Relaxed structures from a DFT study of one impact of a neutral 50 eV Ar atom on initially bare Cu(111), after adding 9.1 Cl per nm²; incident along the normal, aimed at a point 0.1 Å from the highest Cu atom, on a line that passes 1.83 Å from Cl 1.6 Å above the top and 1.97 Å from Cl 1.6 Å above the top

They can include metastable forms, forms that only their symmetry keeps from distorting, and reference structures, such as a clean host or a free molecule. Many lattices were held, and may come from another functional. Learned potentials proposed many of the starting structures, and made any amorphous part.

A slab after an impact (18 Cl and 180 Cu atoms), relaxed in r2SCAN with the first 36 atoms held:
198
Lattice="13.0813 7.5525 0 -13.0813 7.5525 0 0 0 24.1" pbc="T T F"
Cu 0.727 1.259 2
Cu -1.453 2.518 2
Cu 2.907 2.518 2
Cu -3.634 3.776 2
Cu 0.727 3.776 2
Cu 5.087 3.776 2
Cu -5.814 5.035 2
Cu -1.453 5.035 2
Cu 2.907 5.035 2
Cu 7.267 5.035 2
Cu -7.994 6.294 2
Cu -3.634 6.294 2
Cu 0.727 6.294 2
Cu 5.087 6.294 2
Cu 9.448 6.294 2
Cu -10.174 7.553 2
Cu -5.814 7.553 2
Cu -1.453 7.553 2
Cu 2.907 7.553 2
Cu 7.267 7.553 2
Cu 11.628 7.553 2
Cu -7.994 8.811 2
Cu -3.634 8.811 2
Cu 0.727 8.811 2
Cu 5.087 8.811 2
Cu 9.448 8.811 2
Cu -5.814 10.07 2
Cu -1.453 10.07 2
Cu 2.907 10.07 2
Cu 7.267 10.07 2
Cu -3.634 11.329 2
Cu 0.727 11.329 2
Cu 5.087 11.329 2
Cu -1.453 12.588 2
Cu 2.907 12.588 2
Cu 0.727 13.846 2
Cu -0.722 1.257 4.044
Cu -2.907 2.516 4.041
Cu 1.451 2.518 4.042
Cu -0.731 3.776 4.043
Cu -2.909 5.039 4.037
Cu 1.452 5.033 4.043
Cu 5.811 5.029 4.047
Cu -9.444 6.297 4.038
Cu -5.085 6.291 4.048
Cu -0.72 6.296 4.046
Cu 3.635 6.286 4.036
Cu 7.995 6.289 4.037
Cu -11.63 7.55 4.042
Cu -7.262 7.552 4.048
Cu -2.906 7.553 4.035
Cu 5.818 7.555 4.033
Cu 10.18 7.551 4.036
Cu -9.45 8.812 4.041
Cu -5.093 8.815 4.05
Cu -0.72 8.809 4.049
Cu 3.637 8.81 4.032
Cu 8.003 8.814 4.039
Cu -2.907 10.067 4.04
Cu 1.457 10.068 4.049
Cu 5.816 10.077 4.043
Cu -5.095 11.33 4.043
Cu -0.726 11.324 4.045
Cu 3.633 11.333 4.04
Cu -2.905 12.585 4.041
Cu 1.452 12.582 4.047
Cu -0.719 13.842 4.042
Cu -5.092 3.778 4.05
Cu 3.633 3.769 4.054
Cu -7.264 5.035 4.052
Cu 1.453 7.551 4.05
Cu -7.267 10.064 4.052
Cu 4.371 7.542 6.05
Cu 2.174 1.256 6.066
Cu -0.002 2.523 6.07
Cu -6.537 3.78 6.089
Cu -2.189 3.783 6.066
Cu 2.182 3.771 6.089
Cu -4.355 5.028 6.079
Cu 0.004 5.03 6.072
Cu 4.356 5.022 6.081
Cu 8.723 5.038 6.07
Cu -6.531 6.288 6.087
Cu -2.183 6.303 6.061
Cu 2.189 6.281 6.069
Cu 6.543 6.287 6.053
Cu 0.013 7.541 6.084
Cu 8.736 7.549 6.066
Cu -8.713 7.556 6.065
Cu -4.362 7.556 6.072
Cu -6.543 8.81 6.101
Cu -2.171 8.809 6.06
Cu 2.198 8.805 6.069
Cu 6.551 8.821 6.053
Cu 10.899 8.811 6.067
Cu -8.722 10.053 6.086
Cu -4.367 10.077 6.07
Cu 0.011 10.067 6.084
Cu 4.355 10.073 6.058
Cu 8.722 10.064 6.08
Cu -6.542 11.316 6.078
Cu -2.184 11.32 6.072
Cu 2.178 11.323 6.09
Cu 0.001 12.575 6.08
Cu 4.355 12.587 6.07
Cu -2.169 13.836 6.062
Cu 2.186 13.84 6.063
Cu 0.001 15.102 6.064
Cu 0.7 1.273 8.12
Cu -1.468 2.53 8.105
Cu 2.896 2.484 8.142
Cu 5.089 3.741 8.132
Cu 7.267 5.017 8.114
Cu -1.454 5.053 8.102
Cu 0.751 6.247 8.133
Cu -7.991 6.294 8.104
Cu -3.648 6.31 8.121
Cu 5.096 6.26 8.117
Cu 9.483 6.285 8.133
Cu -10.171 7.55 8.095
Cu 2.936 7.526 8.11
Cu -1.427 7.551 8.14
Cu 7.274 7.558 8.08
Cu 11.617 7.554 8.105
Cu -3.623 8.821 8.087
Cu 0.761 8.802 8.113
Cu 5.098 8.812 8.071
Cu -1.435 10.068 8.125
Cu -3.652 11.335 8.13
Cu 5.067 11.322 8.125
Cu -1.454 12.555 8.133
Cu 2.893 12.567 8.138
Cu 0.737 13.84 8.099
Cu -3.64 3.754 8.152
Cu 0.758 3.772 8.162
Cu -5.777 5.031 8.171
Cu 2.902 5.036 8.168
Cu -5.815 7.535 8.164
Cu -7.996 8.801 8.193
Cu 9.448 8.808 8.166
Cu -5.811 10.055 8.178
Cu 2.899 10.067 8.156
Cu 7.281 10.085 8.15
Cu 0.729 11.322 8.2
Cu -0.724 1.256 10.138
Cu 3.641 3.731 10.098
Cu -0.747 3.795 10.079
Cu -7.288 5.002 10.093
Cu -2.879 5.078 10.088
Cu -9.437 6.3 10.1
Cu 7.971 6.273 10.062
Cu -11.653 7.546 10.096
Cu 1.509 7.531 10.087
Cu 5.829 7.547 10.079
Cu -2.849 7.554 10.131
Cu 3.655 8.767 10.117
Cu -2.879 10.045 10.101
Cu 5.778 10.067 10.131
Cu -0.752 13.876 10.063
Cu 5.818 5.027 10.173
Cu 3.648 6.246 10.24
Cu -0.709 6.303 10.189
Cu -7.253 7.514 10.227
Cu -9.485 8.794 10.239
Cu -5.058 8.79 10.16
Cu -0.705 8.806 10.15
Cu 7.976 8.787 10.193
Cu -5.049 11.297 10.244
Cu -2.912 12.598 10.231
Cu 1.439 12.618 10.249
Cu -2.912 2.545 10.253
Cu 1.416 2.537 10.276
Cu -5.091 3.756 10.335
Cu -5.074 6.274 10.337
Cu 10.137 7.522 10.265
Cu -7.256 10.024 10.269
Cu 1.486 10.056 10.274
Cu 3.627 11.336 10.262
Cu -0.725 11.382 10.284
Cu 1.45 5.022 10.461
Cl 1.656 1.061 12.038
Cl -2.023 1.263 11.997
Cl 6.547 3.906 12.027
Cl 0.632 6.88 12.033
Cl 4.95 6.955 12.032
Cl -4.064 7.845 12.024
Cl 3.237 9.815 12.047
Cl 6.99 9.791 12.027
Cl -0.126 9.965 12.027
Cl -3.27 11.155 12.02
Cl 2.903 13.002 12.032
Cl -0.102 3.843 12.146
Cl -3.502 4.337 12.063
Cl 3.067 4.334 12.119
Cl -6.617 5.658 12.082
Cl 8.655 6.752 12.077
Cl -8.079 8.611 12.064
Cl -0.512 13.202 12.111

A slab after an impact (18 Cl and 180 Cu atoms), relaxed in r2SCAN with the first 36 atoms held:
198
Lattice="13.0813 7.5525 0 -13.0813 7.5525 0 0 0 24.1" pbc="T T F"
Cu 0.727 1.259 2
Cu -1.453 2.518 2
Cu 2.907 2.518 2
Cu -3.634 3.776 2
Cu 0.727 3.776 2
Cu 5.087 3.776 2
Cu -5.814 5.035 2
Cu -1.453 5.035 2
Cu 2.907 5.035 2
Cu 7.267 5.035 2
Cu -7.994 6.294 2
Cu -3.634 6.294 2
Cu 0.727 6.294 2
Cu 5.087 6.294 2
Cu 9.448 6.294 2
Cu -10.174 7.553 2
Cu -5.814 7.553 2
Cu -1.453 7.553 2
Cu 2.907 7.553 2
Cu 7.267 7.553 2
Cu 11.628 7.553 2
Cu -7.994 8.811 2
Cu -3.634 8.811 2
Cu 0.727 8.811 2
Cu 5.087 8.811 2
Cu 9.448 8.811 2
Cu -5.814 10.07 2
Cu -1.453 10.07 2
Cu 2.907 10.07 2
Cu 7.267 10.07 2
Cu -3.634 11.329 2
Cu 0.727 11.329 2
Cu 5.087 11.329 2
Cu -1.453 12.588 2
Cu 2.907 12.588 2
Cu 0.727 13.846 2
Cu -7.266 5.032 4.043
Cu -2.905 5.032 4.038
Cu 1.455 5.027 4.048
Cu 5.812 5.028 4.044
Cu -9.448 6.3 4.041
Cu -5.088 6.291 4.039
Cu -0.714 6.291 4.043
Cu 3.637 6.294 4.042
Cu 7.993 6.291 4.039
Cu -2.902 7.549 4.03
Cu 1.457 7.549 4.048
Cu -7.27 7.554 4.047
Cu 5.815 7.555 4.044
Cu 10.173 7.554 4.042
Cu -5.096 8.812 4.046
Cu -0.724 8.8 4.044
Cu 3.634 8.805 4.036
Cu 7.993 8.812 4.043
Cu -2.908 10.066 4.04
Cu 1.453 10.064 4.032
Cu 5.82 10.075 4.044
Cu -5.096 11.327 4.038
Cu -0.728 11.325 4.034
Cu 3.638 11.33 4.03
Cu -2.903 12.585 4.041
Cu 1.451 12.59 4.031
Cu -0.726 13.853 4.042
Cu -0.73 1.26 4.057
Cu -2.907 2.514 4.053
Cu 1.449 2.519 4.056
Cu -5.089 3.775 4.05
Cu -0.729 3.776 4.051
Cu 3.633 3.773 4.059
Cu -11.638 7.56 4.054
Cu -9.457 8.817 4.051
Cu -7.277 10.07 4.054
Cu 4.363 10.071 6.046
Cu 2.18 11.325 6.043
Cu -0.004 12.59 6.049
Cu 2.167 1.254 6.1
Cu -0.012 2.516 6.093
Cu -6.534 3.772 6.085
Cu -2.193 3.771 6.084
Cu 2.182 3.762 6.098
Cu -4.358 5.03 6.063
Cu 0.008 5.02 6.076
Cu 4.365 5.029 6.074
Cu 8.719 5.032 6.059
Cu -6.535 6.288 6.067
Cu -2.171 6.292 6.053
Cu 2.192 6.287 6.067
Cu 6.54 6.292 6.062
Cu 10.901 6.297 6.069
Cu 0.008 7.534 6.08
Cu -8.722 7.564 6.067
Cu -4.356 7.554 6.054
Cu 4.361 7.553 6.078
Cu 8.714 7.557 6.076
Cu 13.061 7.557 6.099
Cu -6.553 8.816 6.093
Cu -2.176 8.801 6.068
Cu 2.184 8.811 6.071
Cu 6.539 8.819 6.079
Cu 10.888 8.794 6.099
Cu -8.727 10.055 6.107
Cu -4.368 10.071 6.064
Cu -0.003 10.058 6.056
Cu 8.718 10.059 6.091
Cu -6.542 11.323 6.078
Cu -2.182 11.321 6.066
Cu 4.356 12.588 6.057
Cu 2.17 13.848 6.065
Cu -1.488 2.502 8.135
Cu 5.1 3.748 8.137
Cu -3.668 3.783 8.144
Cu -5.822 5.033 8.146
Cu -1.448 5.035 8.112
Cu 2.919 5.027 8.123
Cu 7.264 5.03 8.125
Cu 0.761 6.249 8.126
Cu -7.989 6.288 8.088
Cu -3.618 6.3 8.096
Cu 5.099 6.277 8.12
Cu 9.448 6.302 8.101
Cu -10.165 7.532 8.122
Cu -5.813 7.547 8.098
Cu -1.426 7.548 8.143
Cu 2.901 7.553 8.14
Cu 7.239 7.579 8.124
Cu -3.624 8.821 8.107
Cu 0.717 8.786 8.117
Cu 5.064 8.825 8.129
Cu -1.446 10.06 8.134
Cu 2.927 10.068 8.113
Cu -3.652 11.325 8.113
Cu 0.73 11.325 8.076
Cu 5.088 11.349 8.104
Cu -1.451 12.594 8.105
Cu 2.892 12.577 8.099
Cu 0.705 13.837 8.127
Cu 0.692 1.276 8.166
Cu 2.886 2.459 8.198
Cu 0.76 3.749 8.17
Cu 11.612 7.546 8.215
Cu -7.994 8.802 8.224
Cu 9.417 8.802 8.201
Cu -5.815 10.07 8.164
Cu 7.276 10.084 8.178
Cu 3.673 3.732 10.091
Cu -0.737 3.793 10.09
Cu -2.876 5.072 10.144
Cu -9.413 6.272 10.092
Cu -4.986 6.328 10.12
Cu 3.622 6.289 10.144
Cu 7.969 6.302 10.081
Cu -11.646 7.534 10.08
Cu -2.836 7.56 10.145
Cu 5.787 7.573 10.148
Cu -5.066 8.825 10.138
Cu 1.44 10.063 10.07
Cu 5.743 10.106 10.095
Cu -0.706 11.328 10.132
Cu 3.647 11.317 10.132
Cu -2.895 12.633 10.091
Cu -2.974 2.563 10.181
Cu 1.509 4.998 10.244
Cu 5.802 5.048 10.195
Cu -0.706 6.283 10.153
Cu -7.228 7.413 10.162
Cu 1.442 7.552 10.174
Cu -0.716 8.836 10.241
Cu -2.889 10.081 10.16
Cu -5.046 11.347 10.227
Cu 1.505 12.578 10.194
Cu -0.77 1.299 10.276
Cu -5.205 3.838 10.333
Cu 10.132 7.58 10.267
Cu -9.433 8.744 10.332
Cu 3.578 8.835 10.25
Cu 7.921 8.865 10.341
Cu -7.247 10.019 10.277
Cu -0.708 13.834 10.252
Cu 1.472 2.492 10.47
Cl -6.529 5.5 11.471
Cl -3.473 3.894 12.028
Cl 6.601 3.915 12.031
Cl 0.644 6.298 12.037
Cl 4.835 6.701 12.012
Cl 8.402 7.251 12.042
Cl -4.158 7.866 11.997
Cl -3.221 11.475 11.987
Cl 0.175 12.183 12.045
Cl 3.447 12.615 11.966
Cl -0.289 2.995 12.088
Cl 2.897 3.89 12.118
Cl 11.621 7.496 12.073
Cl -11.073 8.172 12.091
Cl -7.827 8.532 12.066
Cl 6.514 9.881 12.123
Cu 0.954 9.127 12.337
Cl -1.153 8.982 12.538
Cl 3.039 9.379 12.481

A slab (18 Cl and 180 Cu atoms), relaxed in PBEsol with the first 36 atoms held:
198
Lattice="13.0813 7.5525 0 -13.0813 7.5525 0 0 0 24.1" pbc="T T F"
Cu 0.727 1.259 2
Cu -1.453 2.518 2
Cu 2.907 2.518 2
Cu -3.634 3.776 2
Cu 0.727 3.776 2
Cu 5.087 3.776 2
Cu -5.814 5.035 2
Cu -1.453 5.035 2
Cu 2.907 5.035 2
Cu 7.267 5.035 2
Cu -7.994 6.294 2
Cu -3.634 6.294 2
Cu 0.727 6.294 2
Cu 5.087 6.294 2
Cu 9.448 6.294 2
Cu -10.174 7.553 2
Cu -5.814 7.553 2
Cu -1.453 7.553 2
Cu 2.907 7.553 2
Cu 7.267 7.553 2
Cu 11.628 7.553 2
Cu -7.994 8.811 2
Cu -3.634 8.811 2
Cu 0.727 8.811 2
Cu 5.087 8.811 2
Cu 9.448 8.811 2
Cu -5.814 10.07 2
Cu -1.453 10.07 2
Cu 2.907 10.07 2
Cu 7.267 10.07 2
Cu -3.634 11.329 2
Cu 0.727 11.329 2
Cu 5.087 11.329 2
Cu -1.453 12.588 2
Cu 2.907 12.588 2
Cu 0.727 13.846 2
Cu -0.728 1.262 4.039
Cu -2.909 2.511 4.048
Cu 1.446 2.516 4.039
Cu -5.096 3.759 4.049
Cu -0.736 3.781 4.049
Cu 3.624 3.759 4.049
Cu -2.918 5.025 4.039
Cu 5.802 5.024 4.038
Cu -9.443 6.289 4.04
Cu -5.092 6.281 4.039
Cu -0.722 6.289 4.04
Cu 3.629 6.281 4.039
Cu 7.999 6.289 4.039
Cu -11.631 7.546 4.022
Cu -7.257 7.546 4.049
Cu -2.909 7.546 4.022
Cu 1.464 7.546 4.05
Cu 5.812 7.546 4.022
Cu 10.185 7.546 4.049
Cu -9.442 8.799 4.038
Cu -5.089 8.815 4.038
Cu -0.721 8.799 4.038
Cu 3.632 8.815 4.038
Cu 8 8.799 4.039
Cu -7.27 10.063 4.049
Cu -2.914 10.069 4.04
Cu 1.451 10.064 4.048
Cu 5.807 10.069 4.04
Cu -5.096 11.334 4.049
Cu -0.736 11.311 4.049
Cu 3.625 11.333 4.05
Cu 1.442 12.577 4.038
Cu -0.731 13.834 4.041
Cu -7.27 5.029 4.054
Cu 1.451 5.028 4.054
Cu -2.909 12.581 4.054
Cu -2.185 6.288 6.037
Cu 6.536 6.287 6.036
Cu -4.362 7.548 6.036
Cu 4.36 7.548 6.036
Cu -10.902 8.803 6.037
Cu -2.182 8.803 6.037
Cu 6.539 8.803 6.037
Cu 2.176 13.841 6.037
Cu 0 15.101 6.038
Cu -2.167 1.265 6.079
Cu -0.014 2.543 6.07
Cu -2.201 3.778 6.079
Cu 2.161 3.765 6.087
Cu 6.521 3.778 6.078
Cu -8.719 5.045 6.087
Cu -4.384 5.002 6.069
Cu 0.001 5.046 6.087
Cu 4.338 5.003 6.069
Cu 8.723 5.045 6.086
Cu -6.531 6.276 6.086
Cu 2.19 6.277 6.085
Cu -8.69 7.543 6.07
Cu 0.029 7.543 6.069
Cu 8.751 7.542 6.07
Cu -6.528 8.817 6.079
Cu 2.194 8.817 6.078
Cu -8.722 10.045 6.078
Cu 0 10.045 6.078
Cu 8.721 10.044 6.078
Cu -4.376 10.095 6.07
Cu 4.346 10.094 6.07
Cu -2.199 11.318 6.087
Cu 2.161 11.331 6.078
Cu 6.522 11.317 6.086
Cu -0.021 12.556 6.069
Cu -2.17 13.829 6.086
Cu 0.715 1.277 8.05
Cu -3.654 6.266 8.049
Cu 5.069 6.266 8.049
Cu -1.431 7.542 8.049
Cu 7.29 7.541 8.049
Cu -3.646 8.828 8.049
Cu 0.709 13.819 8.05
Cu 2.903 2.507 8.105
Cu -1.46 5.033 8.104
Cu 7.262 5.032 8.103
Cu -10.151 7.543 8.05
Cu -5.812 7.546 8.104
Cu 2.909 7.547 8.105
Cu 11.631 7.547 8.104
Cu 5.074 8.827 8.051
Cu -1.458 10.059 8.106
Cu 7.262 10.058 8.104
Cu 2.902 12.585 8.105
Cu -1.476 2.55 8.163
Cu -3.66 3.732 8.161
Cu 5.062 3.733 8.161
Cu 0.703 3.81 8.188
Cu -5.841 4.99 8.186
Cu 2.881 4.991 8.186
Cu -7.953 6.286 8.186
Cu 0.768 6.288 8.185
Cu 9.49 6.286 8.186
Cu -7.953 8.805 8.164
Cu 0.768 8.804 8.163
Cu 9.489 8.803 8.163
Cu -5.837 10.102 8.162
Cu 2.884 10.102 8.162
Cu 0.702 11.286 8.161
Cu -3.656 11.361 8.188
Cu 5.063 11.36 8.188
Cu -1.478 12.544 8.185
Cu -11.632 7.543 10.005
Cu -2.911 7.542 10.005
Cu 5.81 7.542 10.006
Cu -0.68 1.241 10.082
Cu 1.462 2.464 10.092
Cu -2.93 5.073 10.081
Cu 5.792 5.072 10.081
Cu -9.496 6.296 10.092
Cu -5.06 6.318 10.092
Cu -0.774 6.294 10.091
Cu 3.663 6.317 10.092
Cu 7.946 6.294 10.091
Cu -9.483 8.763 10.083
Cu -5.042 8.794 10.081
Cu -0.762 8.76 10.083
Cu 3.68 8.795 10.084
Cu 7.958 8.761 10.081
Cu -2.899 10.015 10.093
Cu 5.822 10.016 10.093
Cu 1.431 12.626 10.083
Cu -0.699 13.869 10.092
Cu -5.1 3.76 10.262
Cu -0.73 3.776 10.262
Cu 3.621 3.762 10.263
Cu -7.263 7.538 10.262
Cu 1.459 7.538 10.264
Cu 10.179 7.537 10.263
Cu -5.091 11.329 10.263
Cu -0.74 11.313 10.262
Cu 3.629 11.329 10.264
Cu -2.912 2.506 10.431
Cu -7.271 10.06 10.435
Cu 1.448 10.059 10.432
Cu -7.272 5.025 10.459
Cu 1.45 5.026 10.457
Cu -2.91 12.577 10.458
Cl -1.674 1.044 12.027
Cl 0.806 3.223 12.042
Cl -2.265 4.303 12.024
Cl 6.454 4.304 12.026
Cl -5.383 5.366 12.042
Cl 3.335 5.369 12.042
Cl -8.511 6.483 12.043
Cl 0.208 6.486 12.043
Cl 8.928 6.484 12.043
Cl -6.034 8.596 12.027
Cl 2.683 8.601 12.028
Cl -9.153 9.719 12.028
Cl -0.438 9.719 12.028
Cl 8.288 9.717 12.027
Cl -3.557 10.776 12.042
Cl 5.166 10.775 12.043
Cl 2.095 11.856 12.026
Cl -1.025 12.92 12.043

A slab after an impact (18 Cl and 180 Cu atoms), relaxed in PBEsol with the first 36 atoms held:
198
Lattice="13.0813 7.5525 0 -13.0813 7.5525 0 0 0 24.1" pbc="T T F"
Cu 0.727 1.259 2
Cu -1.453 2.518 2
Cu 2.907 2.518 2
Cu -3.634 3.776 2
Cu 0.727 3.776 2
Cu 5.087 3.776 2
Cu -5.814 5.035 2
Cu -1.453 5.035 2
Cu 2.907 5.035 2
Cu 7.267 5.035 2
Cu -7.994 6.294 2
Cu -3.634 6.294 2
Cu 0.727 6.294 2
Cu 5.087 6.294 2
Cu 9.448 6.294 2
Cu -10.174 7.553 2
Cu -5.814 7.553 2
Cu -1.453 7.553 2
Cu 2.907 7.553 2
Cu 7.267 7.553 2
Cu 11.628 7.553 2
Cu -7.994 8.811 2
Cu -3.634 8.811 2
Cu 0.727 8.811 2
Cu 5.087 8.811 2
Cu 9.448 8.811 2
Cu -5.814 10.07 2
Cu -1.453 10.07 2
Cu 2.907 10.07 2
Cu 7.267 10.07 2
Cu -3.634 11.329 2
Cu 0.727 11.329 2
Cu 5.087 11.329 2
Cu -1.453 12.588 2
Cu 2.907 12.588 2
Cu 0.727 13.846 2
Cu -0.726 1.262 4.037
Cu -2.909 2.515 4.037
Cu 1.456 2.521 4.044
Cu -5.091 3.781 4.044
Cu -0.731 3.779 4.041
Cu 3.631 3.772 4.049
Cu -7.266 5.035 4.047
Cu -2.913 5.035 4.033
Cu 1.454 5.032 4.047
Cu 5.807 5.033 4.041
Cu -9.442 6.298 4.042
Cu -5.086 6.296 4.048
Cu -0.724 6.292 4.032
Cu 3.634 6.296 4.039
Cu 7.994 6.288 4.037
Cu -11.631 7.556 4.035
Cu -7.267 7.552 4.047
Cu -2.91 7.559 4.035
Cu 1.457 7.555 4.046
Cu 5.815 7.555 4.036
Cu 10.172 7.552 4.032
Cu -9.449 8.808 4.043
Cu -5.093 8.813 4.046
Cu -0.729 8.806 4.042
Cu 3.635 8.814 4.038
Cu 7.995 8.81 4.033
Cu -7.269 10.069 4.042
Cu -2.906 10.072 4.046
Cu 1.452 10.071 4.04
Cu 5.812 10.075 4.045
Cu -5.092 11.328 4.039
Cu -0.731 11.328 4.039
Cu 3.634 11.335 4.039
Cu -2.906 12.584 4.042
Cu 1.453 12.583 4.036
Cu -0.726 13.847 4.034
Cu -10.901 6.295 6.049
Cu -2.185 6.299 6.04
Cu 6.538 6.292 6.048
Cu -0.006 0.007 6.052
Cu 2.178 1.258 6.066
Cu -0.001 2.529 6.061
Cu -6.543 3.78 6.082
Cu -2.2 3.782 6.055
Cu 2.183 3.777 6.087
Cu 6.536 3.775 6.066
Cu -8.722 5.044 6.072
Cu -4.367 5.036 6.074
Cu 0.001 5.03 6.064
Cu 4.35 5.032 6.069
Cu -6.534 6.294 6.077
Cu 2.189 6.295 6.074
Cu 0.002 7.538 6.06
Cu -8.711 7.555 6.078
Cu -4.357 7.567 6.067
Cu 4.361 7.556 6.061
Cu 8.721 7.553 6.052
Cu -6.55 8.82 6.081
Cu -2.179 8.817 6.069
Cu 2.192 8.815 6.068
Cu 6.54 8.817 6.055
Cu 10.895 8.806 6.057
Cu -8.727 10.057 6.076
Cu -4.369 10.077 6.069
Cu -0.006 10.067 6.059
Cu 4.358 10.084 6.069
Cu 8.716 10.067 6.059
Cu -2.183 11.33 6.081
Cu 2.181 11.322 6.063
Cu -4.357 12.583 6.062
Cu 0.002 12.586 6.056
Cu -2.172 13.843 6.055
Cu 0.709 1.282 8.104
Cu -1.475 2.523 8.074
Cu 2.893 2.489 8.144
Cu -3.666 3.768 8.124
Cu 0.752 3.774 8.15
Cu 5.077 3.758 8.097
Cu -1.466 5.04 8.08
Cu 7.283 5.04 8.097
Cu -7.959 6.302 8.138
Cu -3.635 6.307 8.091
Cu 0.737 6.265 8.112
Cu 5.076 6.278 8.096
Cu 9.462 6.303 8.084
Cu -1.45 7.55 8.097
Cu 11.623 7.545 8.117
Cu -10.16 7.551 8.095
Cu -5.812 7.571 8.105
Cu 2.92 7.551 8.142
Cu 7.256 7.56 8.081
Cu -3.621 8.839 8.116
Cu 0.731 8.799 8.074
Cu 5.076 8.823 8.093
Cu 9.44 8.814 8.122
Cu 2.924 10.069 8.15
Cu 7.276 10.071 8.123
Cu -3.642 11.313 8.142
Cu 0.72 11.309 8.101
Cu -1.425 12.585 8.122
Cu 2.891 12.579 8.092
Cu 0.727 13.863 8.076
Cu -5.832 5.013 8.165
Cu 2.894 5.052 8.159
Cu -7.996 8.814 8.186
Cu -5.818 10.085 8.151
Cu -1.465 10.09 8.155
Cu 5.07 11.363 8.153
Cu -0.738 1.287 10.107
Cu -2.92 2.511 10.147
Cu 3.642 3.737 10.086
Cu -0.764 3.793 10.056
Cu 5.811 5.047 10.075
Cu -2.905 5.064 10.105
Cu -9.46 6.312 10.072
Cu -5.057 6.296 10.08
Cu -0.754 6.29 10.117
Cu 7.987 6.289 10.093
Cu -11.645 7.541 10.071
Cu -2.89 7.545 10.121
Cu 1.46 7.537 10.107
Cu 5.828 7.543 10.085
Cu -5.064 8.832 10.131
Cu -0.722 8.789 10.096
Cu 1.424 10.053 10.118
Cu 5.775 10.062 10.069
Cu -2.881 12.619 10.06
Cu 1.459 12.595 10.08
Cu 3.628 6.247 10.245
Cu -7.222 7.537 10.209
Cu 10.141 7.559 10.181
Cu -9.428 8.8 10.244
Cu 3.631 8.793 10.236
Cu 7.959 8.828 10.159
Cu -7.237 10.086 10.222
Cu -0.707 11.349 10.25
Cu 3.596 11.32 10.24
Cu -5.044 11.358 10.236
Cu -0.748 13.891 10.178
Cu 1.43 2.51 10.278
Cu -5.094 3.767 10.303
Cu -7.279 5.023 10.356
Cu 1.431 5.018 10.351
Cu -2.879 10.093 10.355
Cl 0.068 3.459 12.044
Cl -3.291 3.859 11.969
Cl 6.554 4.198 11.981
Cl 3.111 4.583 12.04
Cl -9.108 5.305 12.008
Cl 0.468 6.74 11.971
Cl 4.659 7.425 11.974
Cl 8.188 7.465 11.977
Cl 11.419 8.067 11.995
Cl -11.019 8.472 11.983
Cl -3.774 8.5 11.979
Cl -7.814 8.786 12.023
Cl -0.735 9.836 12.034
Cl 2.624 9.931 12.008
Cl 0.309 12.917 11.971
Cl -5.976 6.07 12.054
Cl 6.612 10.402 12.052
Cl -3.302 11.843 12.052
